Task: estimate the r2SCAN result for Mg solute at the Σ7(321)[-111] STGB of fcc Ir (one solute atom per 0.83 nm²) (remark: this method missed its lab check).
Answer: energy change on moving the solute from a substitutional site in bulk Ir to the most stable segregation site -0.17 eV